Calculated properties

compound & case & functional & remark & infrared intensity per cell for polarization perpendicular to the surface [km/mol] \\
\hline
α-cristobalite SiO2(101) with 4.9 single silanols per nm² & band of the bend of OH bonded to Si (mixed with the Si-O stretch of OH bonded to Si; motion of the slab's own bonds; the 3rd highest in wavenumber of 3 such; one mode per cell) at the reacting site after the step O-H* + HfCp(NMe2)3 → O-Hf(C5H5)(NMe2)2* + HNMe2, 1.6 nm² cell & DFT (PBEsol) & not checked against measurements; the product may have lower forms & 3.1 \\